First-principles data

## NZP-type CdZr4(PO4)6
HSE06 hybrid DFT results
calculated direct band gap: 5.88 eV
calculated SOC-corrected band gap: 5.88 eV

## Zn(AsF6)F (space group Imma)
r2SCAN meta-GGA results
a-axis electron effective mass: 0.63 m_0
electron m* (∥ b): 0.66 m_0
c-axis electron effective mass: 0.92 m_0